{"compound": "hydroxylated (-111) surface of monoclinic ZrO2 (2.3 terminal OH/nm², 2.3 bridging OH/nm², 2.3 H2O/nm²)", "system": "surface Zr atom (bonded to 6 O, and to N of the adsorbate; 1.9 Å below the adsorbate-free surface's top heavy atom) beside the adsorbed product of the step O-H* + Hf(NEtMe)4 → O-Hf(NEtMe)3* + HNEtMe, adsorption density 0.75 nm⁻²", "method": "PBEsol ΔSCF on r2SCAN+rVV10 geometries", "remark": "its lab check passed, but had no case like this; the product may have lower forms; less sure for a transition metal in a compound", "Zr 3d5/2 core-level shift with respect to the substrate line [eV]": -0.02}